the gas-phase bond fission of PCl2Br yielding PClBr + Cl was studied in ωB97M-V//ωB97X-D3(BJ) (remark: not checked against measurements), where its bond dissociation energy at 0 K equals 3.29 eV. Within HSE06 on r2SCAN geometries, an In atom (bonded to 6 O; 3.85 Å from the defect) at interstitial H (charge -1; as H on metal; nearest metals Zn at 1.6 Å, In at 2.0 Å, In at 2.4 Å, Zn at 2.8 Å and Ga at 3.7 Å) in In-Ga-Zn oxide (amorphous, 2:1:1 metal atomic ratio) (remark: such values missed their lab check, which had only other elements; a learned potential made the glass; usually not the lowest form at this charge; includes a lasting rearrangement of the glass) is found to have a quadrupole coupling C_Q of ¹¹⁵In of -171 MHz. Within ωB97M-V//PBE0-D3(BJ), gaseous Co(triaz)2 (triaz: 1,3-diisopropyltriazenido) (remark: a ground state's spin is unsure) is found to have a ground-state spin multiplicity of 4. Within HSE06 ΔSCF on r2SCAN+rVV10 geometries, a Ga atom (bonded to 3 C, and to O of the surface) of intact adsorbed GaMe3 on silanol-terminated α-quartz SiO2(0001) slab (geminal SiOH: 9.7 nm⁻²) (surface concentration Γ = 0.70 nm⁻²) (remark: not checked against measurements) is found to have a core-level Ga 2p3/2 binding-energy shift (relative to Ga bonded to 3 C in gaseous GaMe3) of -1.16 eV. Within r2SCAN+rVV10, a Cl atom (bonded to Zr, and to 2 Ru of the surface) of intact adsorbed ZrCl4 on O(2×2)/Ru(0001) surface with hcp-site O at 1/4 ML coverage (surface concentration Γ = 0.99 nm⁻²) is found to have a bond length Cl-Zr of 2.52 Å, a shortest bond length Cl-Ru (to the surface) of 2.69 Å, a longest bond length Cl-Ru (to the surface) of 2.70 Å and a height above the adsorbate-free surface's top heavy atom of 1.2 Å. Within r2SCAN+rVV10, a surface Al atom (bonded to 6 Ru and Al, and to O of the adsorbate; 0.2 Å above the adsorbate-free surface's top heavy atom) beside reacted RuO4 (split into O2Ru (on Al and Ru) and 2 × O (on Al and Ru)) on bare RuAl(110) surface (surface concentration Γ = 1.00 nm⁻²) (remark: other products may be lower) is found to have a shortest bond length Al-Ru of 2.50 Å, a longest bond length Al-Ru of 2.74 Å, a bond length Al-Al of 2.99 Å and a bond length Al-O (to the adsorbate) of 1.86 Å. Within LAK on r2SCAN geometries, an In atom (bonded to 5 O at 2.04 to 2.24 Å) in amorphous oxide of In and Ga in the atomic ratio 1:1 (non-defective cell, melt-quench realization 2) (remark: such values missed their lab check, which had only other elements; a learned potential made the glass) is found to have a quadrupole coupling C_Q of ¹¹⁵In of -220 MHz. Within r2SCAN, the chromium interstitial in C (space group Fd-3m) is found to have a Bader charge of the Cr atom (defect charge +2) of 1.22 e, a Bader charge of the Cr atom (defect charge +1) of 1.20 e, a Bader charge of the Cr atom (defect charge 0) of 1.13 e and a Bader charge of the Cr atom (defect charge -1) of 1.10 e. Within LAK on r2SCAN geometries, a Zn atom (neighbours O at 1.92, 1.95, 1.98 and 1.99 Å; nearest metal Ga at 2.86 Å; 4.09 Å from the defect) at an O vacancy holding one H (charge 0; as H on metal; the missing O was bonded to 3 Ga; nearest metals Ga at 1.7 Å, Ga at 2.0 Å, Ga at 2.1 Å, Ga at 3.4 Å and Ga at 3.6 Å) in In-Ga-Zn oxide (amorphous, 1:3:2 metal atomic ratio) (remark: a learned potential made the glass; this form is never the stable one in HSE06) is found to have a net s spin on the atom (in its PAW sphere) of 0.003 electrons, a net p spin on the atom (in its PAW sphere) of 0.003 electrons and a net d spin on the atom (in its PAW sphere) of 0.001 electrons. an intermediate in the gas-phase ligand-exchange reaction CuI + Zn(C2H5)2 → Cu(C2H5) + Zn(C2H5)I (singlet state, off-pathway, with both old and new bonds present) was studied in PBE0-D3(BJ)//ωB97X-D3(BJ) (remark: not checked against measurements), where its enthalpy at 298 K relative to the separated reactants equals -118.0 kJ/mol. Within RPBE//rev-vdW-DF2, NH2 adsorbed on Mo(110) precovered with 4.5 N(CH3)2 per nm² (1.12 nm² cell) (remark: the same calculation in rev-vdW-DF2 missed its lab check on clean surfaces; the layer rearranges into a higher form than its reference, and a lower one may exist) is found to have a formation energy (against NH3(g) and H2(g)) of -0.05 eV and a change in adsorption energy from the clean surface (positive if weaker) of 0.69 eV. Within ωB97M-V/C-PCM//B3LYP-D4, the aqueous cleavage of the Si-C bond of Si(OH)3-CH2CH2SiH3 (a cluster model of SiC or SiCO) by HF (3 further explicit waters, etchant at 1 mol/L, associative path) (remark: this method missed its lab check) is found to have a Gibbs energy of the reactant complex relative to the separated reactants (25 °C) of 21.0 kJ/mol, a Gibbs energy of the first transition state relative to the separated reactants (Si-F forms and H transfer, 25 °C) of 82.4 kJ/mol, a Gibbs energy of the intermediate relative to the separated reactants (adduct, 25 °C) of 71.0 kJ/mol, a Gibbs energy of the second transition state relative to the separated reactants (Si-C breaks and 2 H transfers, 25 °C) of 168.2 kJ/mol and a Gibbs energy of the product complex relative to the separated reactants (25 °C) of -95.1 kJ/mol. A Ga atom (bonded to 4 O; 3.74 Å from the defect) at an O vacancy (charge 0; the missing O was bonded to 3 In and 1 Zn; nearest metals In at 1.7 Å, Zn at 1.7 Å, In at 2.3 Å, In at 2.6 Å and Ga at 3.6 Å) in non-crystalline InGaZnO4 was studied in r2SCAN (remark: such values missed their lab check; a learned potential made the glass; the sign means little, as η is near 1), where its quadrupole coupling C_Q of ⁷¹Ga equals 9.2 MHz and its field-gradient asymmetry η equals 0.97. The reaction Si-H* + InMe3 → Si-InMe2* + CH4 (ligand exchange on a hydrogen-ended surface) on silicon (100)-(2×1) surface, dimer dangling bonds each saturated by one H (in-plane supercell area 1.18 nm²) was studied in transition-state theory on RPBE//r2SCAN+rVV10 (remark: not checked against measurements), where its log10 of the rate of crossing the barrier in s⁻¹ (from the gas at 1 Torr, per free site, 100 °C) equals -19.9, its log10 of the rate of crossing the barrier in s⁻¹ (from the gas at 1 Torr, per free site, 200 °C) equals -15.7, its log10 of the rate of crossing the barrier in s⁻¹ (from the gas at 1 Torr, per free site, 300 °C) equals -12.9 and its log10 of the rate of crossing the barrier in s⁻¹ (from the gas at 1 Torr, per free site, 400 °C) equals -10.9. the gas-phase ion-pair formation e⁻ + EtOH → CH2CH2OH⁺ (rearranged) + H⁻ + e⁻ (parent molecule: ethanol) was studied in r2SCAN-D4//ωB97X-D3(BJ) (remark: not checked against measurements), where its thermochemical threshold energy at 0 K equals 9.88 eV. the product complex of the gas-phase ligand exchange TiCpCl3 + BH3 → TiHCpCl2 + BH2Cl (singlet spin state) was studied in PBE0-D3(BJ)//ωB97X-D3(BJ) (remark: not checked against measurements), where its enthalpy at 298 K relative to the separated reactants equals -78.8 kJ/mol. The reaction O-H* + Si3H8 → O-SiH2(SiH3)* + SiH4 on amorphous Si2N2O surface terminated with 1.7 NH2, 3.4 OH and 3.4 NH groups per nm² (1.18 nm² surface unit cell, gas-phase pressure of 10 Pa) was studied in transition-state theory on rev-vdW-DF2//r2SCAN+rVV10 (remark: this method missed its lab check on sticking probabilities; its edge-sharing tetrahedra may be unusually reactive; one patch of a glass that a learned potential made; the slab has a lower form; with estimated vibrations), where its log10 of the net rate per site in s⁻¹, ignoring competing reactions (150 °C) equals -14.1, its log10 of the net rate per site in s⁻¹, ignoring competing reactions (250 °C) equals -11.7, its log10 of the net rate per site in s⁻¹, ignoring competing reactions (350 °C) equals -10.0 and its log10 of the net rate per site in s⁻¹, ignoring competing reactions (450 °C) equals -8.8. the reaction CH2CN* + O* → CHCN* + OH* on the Ni(111) surface was studied in harmonic transition-state theory on optB88-vdW//rev-vdW-DF2 (remark: the same calculation in rev-vdW-DF2 missed its lab check on barriers), where its log10 of the forward rate constant in s⁻¹ (200 °C, per site at unit coverages) equals -0.7, its log10 of the forward rate constant in s⁻¹ (300 °C, per site at unit coverages) equals 1.7, its log10 of the forward rate constant in s⁻¹ (400 °C, per site at unit coverages) equals 3.3 and its log10 of the backward rate constant in s⁻¹ (300 °C, per site at unit coverages) equals 4.7. the aqueous conversion of [Ta(H2NSO3)(OH)4(H2O)] (distorted octahedral, singlet, ligand bound by 1 sulfuryl O) to [Ta(H2NSO3)(OH)4] (octahedral, singlet, ligand bound by 1 amide N and 1 sulfuryl O) (balanced by liquid water; ligand, in any protonation state: sulfamate) was studied in r2SCAN-D4/SMD//B3LYP-D4 with no outer waters (remark: not checked against measurements), where its standard Gibbs energy change at 25 °C equals 18.3 kJ/mol. the reaction SiClOC(CH3)(CHC(CH3)(O))* → acac* + SiCl* on Sc/Si-terminated ScSi(010) (axes c < a < b) (acac: acetylacetonate) was studied in harmonic transition-state theory on optB88-vdW//rev-vdW-DF2 (remark: the same calculation in rev-vdW-DF2 missed its lab check on barriers; the program warned about an electronic state; the path may rise further; only an estimate, as no saddle converged; further bonds break past the saddle), where its log10 of the forward rate constant in s⁻¹ (200 °C) equals 12.4, its log10 of the forward rate constant in s⁻¹ (300 °C) equals 12.4 and its log10 of the forward rate constant in s⁻¹ (400 °C) equals 12.4. Within LAK on r2SCAN geometries, an O atom (bonded to 3 Ga; 3.45 Å from the defect) at interstitial H (charge +1; as a hydroxyl; nearest metals Ga at 2.4 Å, Ga at 2.5 Å, Ga at 2.6 Å, Ga at 2.6 Å and Ga at 2.7 Å) in non-crystalline Ga2O3 (remark: such values missed their lab check; a learned potential made the glass) is found to have a quadrupole coupling C_Q of ¹⁷O of 6.37 MHz. the reactant complex of the gas-phase abstraction Pt(MeCp)(CH3)3 + H → Pt(cyclo[C(CH2)CHCHCHCH])(CH3)3 + H2 (doublet) was studied in ωB97M-V//ωB97X-D3(BJ) (remark: not checked against measurements), where its enthalpy at 298 K relative to the separated reactants equals 1.0 kJ/mol. Within PBEsol, Ca/Hf co-substituted wurtzite AlN with cation-site fractions of 8.33% Ca and 8.33% Hf ((0001)-oriented film at +1% biaxial strain, single Al40Ca4Hf4N48 special quasirandom structure) (remark: not checked against measurements) is found to have a lattice constant a of 3.243 Å and a lattice constant c of 4.999 Å. the reaction Al(CH3CH(CH2)CH3)2(Me-amd)* → Al(CH3CH(CH2)CH3)(Me-amd)* + CH3CH(CH2)CH3* on Al-terminated θ-CuAl2(001) (Me-amd: N,N'-dimethylacetamidinate) was studied in RPBE//rev-vdW-DF2, where its energy of the transition state relative to the gas-phase reactant equals 0.99 eV. Within PBE0-D3(BJ)/SMD//B3LYP-D4, the aqueous cleavage of the Si-Si bond of SiH3-SiH3 (a cluster model of silicon) by F⁻ with NH4⁺ (explicit solvation by 3 extra waters, 1 molar etchant in preassociated form, associative channel, distinct from the lowest channel identified) (remark: this method missed its lab check; rough, as a constrained structure stands in for a saddle) is found to have a Gibbs energy barrier at 25 °C (largest rise from the reactants or any minimum reached first) of 105.2 kJ/mol. An O atom (bonded to 2 In, 1 Ga and 1 Zn at 1.89 to 2.37 Å) in amorphous In-Ga-Zn oxide (In:Ga:Zn = 1:1:4) (defect-free, quenched sample 3) was studied in LAK on r2SCAN geometries (remark: such values missed their lab check; a learned potential made the glass), where its quadrupole coupling C_Q of ¹⁷O equals -1.54 MHz. Within CCSD(T)//ωB97X-D3(BJ), dissociative electron attachment to gas-phase IrF2Cl2 yielding IrFCl2⁻ + F (remark: not checked against measurements) is found to have a thermochemical threshold energy at 0 K of -0.05 eV. CH4(ads) → CH3(ads) + H(ads) on Si-terminated IrSi(011) (axes b < a < c) was studied in harmonic transition-state theory on r2SCAN+rVV10//rev-vdW-DF2 (remark: the same calculation in rev-vdW-DF2 missed its lab check on barriers), where its log10 of the forward rate constant in s⁻¹ (200 °C) equals 1.4, its log10 of the forward rate constant in s⁻¹ (300 °C) equals 2.9, its log10 of the forward rate constant in s⁻¹ (400 °C) equals 4.0, its log10 of the backward rate constant in s⁻¹ (300 °C, per site at unit coverages) equals -1.3 and its log10 of the reaction probability per collision from the gas (300 °C) equals -8.0. The reaction Na-O + H2O → Na-OH + H-O of one molecule with one Na-O bond in amorphous Na2Si2O5 (at one 2.2 Å bond picked as typical, with the attacked Na bonded to 6 O, and the leaving O to 1 Si and 3 Na at angles of 93°, 103° and 124° to the bond) was studied in r2SCAN+rVV10 (remark: not checked against measurements; a learned potential made the glass; other bonds change too; the search is unsure in glasses with a metal), where its energy of the molecule beside the bond before it reacts (relative to the free gas and the empty glass) equals -0.91 eV. The reaction O-[C4H12NSi]* + Hf(NMe2)4 → O-Hf(NMe2)3* + [C4H12NSi]NMe2 (Hf(NMe2)4 = tetrakis(dimethylamido)hafnium) at a full inhibitor layer of bis(dimethylamino)dimethylsilane (bound by SiMe2(NMe2)2 + H* → SiC4H12N* + C2H7N; 3.1 per nm²), less one molecule per cell, on amorphous Ta2O5 with 4.7×10¹⁴ OH/cm² (1.27 nm² surface unit cell, gas-phase pressure of 10 Pa) was studied in transition-state theory on rev-vdW-DF2//r2SCAN+rVV10 (remark: not checked against measurements; from a constrained structure, not a true saddle; one patch of a glass that a learned potential made; other bonds change too; the slab has a lower form; the true top may be higher; with estimated vibrations), where its log10 of the net rate per site in s⁻¹, ignoring competing reactions (150 °C) equals -18.8, its log10 of the net rate per site in s⁻¹, ignoring competing reactions (250 °C) equals -16.5 and its log10 of the net rate per site in s⁻¹, ignoring competing reactions (350 °C) equals -14.9. the gas-phase reaction ZrCp(NMe2)3 + HF → ZrF(NMe2)3 + CpH was studied in r2SCAN-D4//PBE0-D3(BJ) (remark: not checked against measurements), where its reaction enthalpy at 298 K equals -43.6 kJ/mol. A gallium-for-indium substitution in c-In2O3 (In site with S6 symmetry, neutral charge state, defect concentration 1×10²⁰ cm⁻³, T = 300 K, RTA) was studied in r2SCAN + T-matrix and Boltzmann transport (remark: this method missed its lab check), where its phonon frequency (below which 50% of the heat is carried) equals 1.5 THz and its phonon mean free path (below which 50% of the heat is carried) equals 120 nm.